Computed values

When silver-site nickel (NiAg) in RbAgHgSe<sub>2</sub> (C2/m, no. 12) (substituted fraction x = 1/6) is calculated with HSEsol (remark: doubtful), the computed widest band gap in the vicinity of the Fermi level is 0.826 eV.
We ran TM on GeSi<sub>12</sub>C (R3m, no. 160) and found that its density of electronic states g(E) within roughly 0.4 eV on either side of the Fermi level is 0.060 states/eV per atom.
When a neutral cesium vacancy (VCs) in Cs<sub>2</sub>MoCl<sub>4</sub>I<sub>2</sub> (I4/mmm, no. 139) (36 atoms per supercell, pure elements as reference) is calculated with DFT-PBEsol, the formation enthalpy is 3.71 eV.
We ran r²SCAN+D3(BJ)-ATM+SOC on Mg<sub>5</sub>Rh<sub>4</sub>Ga<sub>2</sub>(001) surface (P-1, no. 2) (7.5-Å-thick slab) and found that its work function φ is 3.90 eV.
When UFe8Al4 (C2/m) is calculated with DFT-r2SCAN (remark: doubtful), the density of electronic states g(E) within roughly 0.4 eV on either side of the Fermi level is 0.737 states/eV per atom, the near-E<sub>F</sub> spin polarization is -37.93 % and the highest spin magnetic moment among all atomic sites is 2.502 μB.
We ran HSEsol on Fe<sub>2</sub>Hf<sub>3</sub>Si<sub>4</sub>(010) surface (C2/m, no. 12) (5.8-Å-thick slab) and found that its work function φ is 4.43 eV.
When gallium-site germanium (GeGa) in TlSe-type In<sub>0.5</sub>Ga<sub>0.5</sub>Te (I4/mcm, no. 140) (substituted fraction x = 1/8) is calculated with OFR2 (remark: doubtful: it includes the strain energy of another functional's geometry), the substitution energy is 1.07 eV.
When the (010) surface of Hf2RuSi2 (C2/m) (8.0 Å film) is calculated with DFT-r2SCAN, the work function φ is 4.39 eV.
We ran PET-MAD-S 1.6 (machine-learned potential) on Ba2Ag2Sn (C2/c) and found that its lowest ω<sub>opt</sub>(Γ) (< 0 if imaginary) is 50.87 cm^-1.
When arsenic-site cadmium (CdAs) in luzonite Cu<sub>3</sub>AsS<sub>4</sub> (substituted fraction x = 1/4) is calculated with r²SCAN+SOC (remark: doubtful: it includes the strain energy of another functional's geometry), the substitution energy is -0.41 eV.
We ran HSEsol+SOC on a (10-10)-oriented film of Hf<sub>2</sub>AlB<sub>6</sub> (approximately 9 Å in thickness, {11-20}-oriented with respect to the parent hexagonal axes) and found that its work function φ is 4.42 eV.
We ran DFT-r2SCAN on the (100) surface of YFe4Ge2 (P42/mnm) (7.1 Å film) (remark: doubtful: it includes the strain energy of another functional's geometry) and found that its γ<sub>surf</sub> is 1.80 J/m^2.
When ordered Sn<sub>0.0625</sub>Si<sub>0.4375</sub>Ge<sub>0.5</sub> (P-42m, no. 111) is calculated with DFT (LDA), the computed widest band gap in the vicinity of the Fermi level is 0.392 eV and the computed energy gap between occupied and unoccupied states is 0.392 eV.
When S substituting for O (site 4 of 4) in Ba2ZnSi2O7 (C2/c) (1 in 14) is calculated with DFT-HSE06, the computed widest band gap in the vicinity of the Fermi level is 5.198 eV and the computed energy gap between occupied and unoccupied states is 5.198 eV.
When the neutral arsenic self-interstitial (As<sub>i</sub>) in ScAs (P6<sub>3</sub>/mmc, no. 194) (32 atoms/cell) is calculated with DFT-r2SCAN, the maximum host-atom displacement is 0.280 Å.
When silicon-site bismuth (BiSi) (9-fold site) in LaNi<sub>6</sub>Si<sub>4</sub> (P-6m2, no. 187) (substituted fraction x = 1/12) is calculated with r²SCAN+rVV10, the substitution energy is 2.64 eV.
When the (11-20) surface of KAgF6 (R-3m) (7.7 Å film) is calculated with mBEEF, the electron affinity (EA) is 8.21 eV.
We ran DFT-HSE06 on Li<sub>3</sub>OsO<sub>4</sub>(010) surface (C2/m, no. 12) (7.2-Å-thick slab) (remark: not the ground state) and found that its computed band gap is 0.00 eV.
We ran DFT-r2SCAN on CsRbAg<sub>6</sub>Te<sub>3</sub>S (Cm, no. 8) and found that its incompressibility is 13 GPa.
We ran PBEsol+DMFT on sulfur-site ruthenium (RuS) in β-GaS (P6<sub>3</sub>/mmc, no. 194) (substituted fraction x = 1/16) and found that its highest long-lived on-site d-electron moment in the paramagnetic (PM) phase is 1.944 μB and its largest instantaneous d-shell magnetic moment is 2.190 μB.
We ran SCAN+rVV10 on BaMg2PtAg (Fmm2) and found that its density of electronic states g(E) within roughly 0.4 eV on either side of the Fermi level is 0.419 states/eV per atom.
We ran DFT-r2SCAN on Y<sub>6</sub>BS<sub>5</sub>(100) surface (C2/m, no. 12) (9.4-Å-thick slab) and found that its γ<sub>surf</sub> is 1.34 J/m^2.
When a sheet of AsP is calculated with DFT-r2SCAN, the a is 3.434 Å and the vertical distance between the top and bottom atoms is 1.299 Å.
We ran r²SCAN+rVV10 on Sr<sub>2</sub>CuCrO<sub>3</sub>S(100) surface (P4/nmm, no. 129) (5.8-Å-thick slab) and found that its ionisation energy is 3.25 eV.
When a neutral calcium antisite on the yttrium site (CaY) in CaY<sub>2</sub>SnN (P4/mmm, no. 123) (30 atoms per supercell, pure elements as reference) is calculated with DFT-r2SCAN, the formation enthalpy is 0.03 eV.
When a neutral platinum vacancy (VPt) (12-fold site) in CoPt<sub>4</sub>Ni<sub>3</sub>Si<sub>4</sub> (Pm, no. 6) (24 atoms/cell) is calculated with HISS, the density of electronic states g(E) within roughly 0.4 eV on either side of the Fermi level is 0.171 states/eV per atom.
When magnesium-site rhenium (ReMg) in hexagonal MgB<sub>2</sub> (substituted fraction x = 1/24) is calculated with AM05 (remark: doubtful: it includes the strain energy of another functional's geometry), the substitution energy is -0.76 eV.
When a (100)-oriented film of PdZrSb<sub>2</sub> (approximately 8 Å thick, indexed in the ordered unit cell, with Bi on the outermost Sb sites) is calculated with DFT-PBEsol, the ⟨d<sub>NN</sub>⟩ is 2.804 Å, the vertical distance between the top and bottom atoms is 7.151 Å and the nearest-neighbour distance from a substitution site to the rest of the slab is 2.740 Å.
We ran DFT-PBEsol on lanthanum-site barium (BaLa) in La<sub>2</sub>Cu<sub>2</sub>O<sub>5</sub> (P4<sub>2</sub>/m, no. 84) (substituted fraction x = 1/8) and found that its substitution energy is 2.80 eV.
When SrCa<sub>2</sub>Au<sub>3</sub>(101) surface (P4/mmm, no. 123) (6.9-Å-thick slab) is calculated with r²SCAN+SOC, the density of electronic states g(E) within roughly 0.2 eV on either side of the Fermi level is 0.494 states/eV per atom.
We ran r²SCAN+SOC on AuCu<sub>3</sub>(100) surface (I4/mmm, no. 139) (3.7-Å-thick slab) and found that its density of electronic states g(E) within roughly 0.2 eV on either side of the Fermi level is 0.338 states/eV per atom.
We ran DFT-r2SCAN on Ta substituting for Hf (site 2 of 2) in HfAs (R3m) (1 in 14) and found that its density of electronic states g(E) within roughly 0.4 eV on either side of the Fermi level is 0.355 states/eV per atom.